First-principles data

HISS run on Ga₃AuLa₃Ge₂(101̄0) surface [P6̄2m], 12.6 Å thick film finished: work function Φ = 2.62 eV
r2SCAN run on LaSeF [P63/mmc], (11-20) surface, 4.2 Å film finished: surface energy σ = 0.58 J/m2
PBEsol run on BiTi₂(100) surface [I4/mmm], 4.1 Å thick film (remark: doubtful: the cells may differ in a second way, such as a distortion that only some of them made, so their differences needn't come from the stated change) finished: work function Φ = 3.96 eV
r2SCAN+D3(BJ) run on MoNb₄S₁₀ [R3m], neutral point defect Vac(Nb) (site 4 of 4), 45 atoms per supercell, pure elements as reference finished: formation enthalpy = 5.71 eV
PBEsol+D3(BJ) run on Al₃GaIn₂P₆ [P3m1], neutral point defect Vac(Al) (site 2 of 3), 36-atom supercell finished: maximum atom-resolved spin moment = 0.107 μ_B
r2SCAN+SOC run on Ag8Ga [I4/mmm], (100) surface, 8.5 Å film finished: work function Φ = 4.22 eV
r2SCAN+D3(BJ) run on ZrHf₃Se₇Te [P3m1], point defect Cl(Se) (site 5 of 7), 1 out of 21 finished: energy of substitution = -0.31 eV
SevenNet-l3i5 (machine-learned potential) run on MnTlCs₂Cl₆(110) surface [Fm3̄m], 11.2 Å thick film finished: surface energy σ = 0.09 J/m2
HSE06 run on PdRhScMg(110) surface [F4̄3m], 6.7 Å thick film finished: computed energy gap = 0.00 eV
MS0 run on PbIn₉Zr₄Mg₂ [Cm], dopants on nearby sites finished: mean density of states in a window of roughly ±0.4 eV centred on E_F = 0.461 states/eV per atom
HISS run on MnCd₄S₄Se(100) surface [I4̄], 4.6 Å thick film finished: computed energy gap = 2.52 eV
HSE06 run on CdCs₂AsH(010) surface [P2₁/m], 6.7 Å thick film finished: surface energy σ = 0.29 J/m2
MEAM (force field) run on Cu₄Pt [I4/m] (remark: without LO-TO splitting) finished: top zone-centre optical mode = 199 cm^-1
r2SCAN run on AgCuSc₂Sr₂Te₆ [Amm2] finished: m_h* (harmonic average over directions) = 0.313 m₀, formation energy referenced to the Cmcm phases of SrScCuTe₃ and SrScAgTe₃ = 0.303 meV/atom
HSE06 run on Sr3CaO4 [Pm-3m], P substituting for O (next to 2 Ca and 4 Sr), 1 in 16 finished: computed largest energy gap near the Fermi level = 2.091 eV, computed energy gap between occupied and unoccupied states = 1.124 eV, net spin magnetization integrated over the cell = 1 μ_B, maximum atom-resolved spin moment = 0.605 μ_B
PBEsol run on Co₂Mn₃(100) surface [C2/m], 8.2 Å thick film (remark: doubtful) finished: ⟨d_NN⟩ = 2.333 Å, extent of the slab's atomic coordinates along the surface normal = 7.405 Å, shortest interatomic distance = 2.302 Å
r2SCAN run on AlGa₆As₅Sb₂ [I4̄m2] finished: a = 4.110 Å, c lattice constant = 40.64 Å
r2SCAN run on AlCuPt₂ [P4/mmm], point defect Sn(Pt), 1 out of 16 finished: a = 3.950 Å, c lattice constant = 3.590 Å, average distance from the dopant site to its 12 nearest neighbors = 2.769 Å, volumetric strain based on volume per atom = 1.855 %
MACE-MPA-0 (machine-learned potential) run on InSc₂S [R3̄m] finished: ΔH_f = -1.17 eV per atom
GW (G₀W₀@PBEsol) run on CoSI [C2/m] finished: computed minimum direct energy gap = 0.742 eV
HSE06 run on SnGeTe2 [Pmc21], sheet, 3 layers (remark: doubtful) finished: ionization energy = 3.82 eV
r2SCAN+SOC run on Al₂GaAs₃(101̄0) surface [P6₃mc], 10.4 Å thick film finished: CBM depth below vacuum = 3.85 eV
r2SCAN run on BaYB12 [P4/mmm], neutral B vacancy (site 1 of 3), 28-atom cell finished: average outward displacement of the defect's nearest neighbors = 0.085 Å, maximum host-atom displacement Δr_max = 0.233 Å
r2SCAN+D3(BJ) run on ReMo₃S₄Se₄ [Pmm2], neutral point defect Vac(Se) (next to 3 Mo), 24-atom supercell finished: mean density of states in a window of roughly ±0.4 eV centred on E_F = 0.320 states/eV per atom